Computed values

tetragonal ZnFe₆Si [P4/mmm]
functional: LDA
remark: doubtful: it relaxed to a cell whose proportions differ from the given one's by over 8%
near-Fermi-level density of states (DOS, window half-width ≈ 0.2 eV): 1.267 states/eV per atom
spin polarization P close to the Fermi level: 41.37 %
maximum local spin moment: 2.335 μ_B

tetragonal ZnAgY₄ [P4/mmm]
functional: rSCAN
remark: doubtful: it includes the strain energy of another functional's geometry
formation energy per atom: -0.22 eV per atom